Simulation summary

reaction Mo(N(CH3)2)4* + O* → Mo(CH3NCH2)(N(CH3)2)3* + OH* on Mo(111) by RPBE//rev-vdW-DF2 (remark: this method puts whole depositions too far uphill) → reaction energy at infinite separation of the adsorbed species -0.38 eV
porous low-k organosilicate glass (SiCOH) with two methyl groups per three Si atoms (simulated as Si<sub>27</sub>C<sub>18</sub>O<sub>45</sub>H<sub>54</sub>), reaction Si-CH3 + H2O → Si-OH + CH4 of one molecule with one Si-CH3 bond, at one 1.84 Å bond picked as typical, with the attacked Si bonded to 3 O and 1 C, and the leaving C to 3 H and 1 Si at angles of 111°, 111° and 112° to the bond by PBE0-D3(BJ) on r²SCAN+rVV10 geometries (remark: the same calculation in r2SCAN+rVV10 missed its lab check on reaction energies; the glass is a bond-switching model) → energy of reaction (referenced to the free gas and pristine glass, with the byproduct desorbed to the gas phase, negative when favorable) -1.08 eV
a-Al<sub>2</sub>O<sub>3</sub> (7.2 OH/nm²), reaction O-H* + Mo(NtBu)2(NMe2)2 → O-Mo(NtBu)2(NMe2)* + HNMe2 (Mo(NtBu)2(NMe2)2 = bis(tert-butylimido)bis(dimethylamido)molybdenum) at a full inhibitor layer of acetylacetone (enol) (bound by Hacac + OH* → C5H7O2* + H2O; 3.6 per nm²), less one molecule per cell,, 1.11 nm² cell by optB88-vdW//r²SCAN+rVV10 (remark: not checked against measurements; one patch of a glass that a learned potential made; the slab has a lower form) → E(adsorbed products) − E(separated reactants) 0.01 eV, reaction energy between isolated reactants and isolated products 0.34 eV
the reaction Ti(CH3)Cl3* → Ti(CH3)Cl2* + Cl* on Al-terminated γ-TiAl(110) by optB88-vdW//rev-vdW-DF2 (remark: this method puts whole depositions too far uphill) → reaction energy at infinite separation of the adsorbed species 0.48 eV